Computed values

ScInO2ClBr (space group Pmm2) was studied in rVV10, where its calculated band-gap energy equals 2.16 eV.